DFT results

Within HSE06, Ir2CoPt (R3m, no. 160) is found to have a net magnetic moment μ of 0.63 Bohr magnetons per atom. Within r2SCAN, CrPd2Au6 (C2/m, no. 12) (remark: not the ground state) is found to have a net magnetic moment μ of 0.47 Bohr magnetons per atom. Within r2SCAN, a (100)-oriented film of YNi2Sb2 (about 9 Å thick (on the ordered crystal's own axes), with Fe for the outermost Ni) is found to have a net magnetic moment μ of 0.26 Bohr magnetons per atom. the ScMnGe (10-10) surface (P-62m, no. 189) (22.6 Å film) was studied in r2SCAN, where its net magnetic moment μ equals 1.22 Bohr magnetons per atom. the ReCr2O6 (100) surface (P42/mnm, no. 136) (9.0 Å film) was studied in HISS, where its net magnetic moment μ equals 0.67 Bohr magnetons per atom. Within HSE06, the CaRuCoAs2 (100) surface (I-4m2, no. 119) (4.0 Å film) is found to have a net magnetic moment μ of 0.20 Bohr magnetons per atom. Within LDA (VWN), the Ta2MnRu (110) surface (P4/mmm, no. 123) (8.7 Å film) is found to have a net magnetic moment μ of 0.00 Bohr magnetons per atom. Within r2SCAN+SOC, the CaLaCo4P4 (101) surface (P4/mmm, no. 123) (3.5 Å film) is found to have a net magnetic moment μ of 0.33 Bohr magnetons per atom. the SrCoSeO6 (11-20) surface (P312, no. 149) (4.9 Å film) was studied in r2SCAN, where its net magnetic moment μ equals 0.33 Bohr magnetons per atom. A (100)-oriented film of IrB (about 8 Å thick, with Co for the outermost Ir) was studied in TM, where its net magnetic moment μ equals 0.18 Bohr magnetons per atom. Within HISS, the (100) surface of VAlO3 (P21/m) (19.6 Å film) (remark: not the ground state) is found to have a net magnetic moment μ of 0.40 Bohr magnetons per atom. Within HSE06, the SrRuFeGe2 (100) surface (I-4m2, no. 119) (8.2 Å film) is found to have a net magnetic moment μ of 0.53 Bohr magnetons per atom.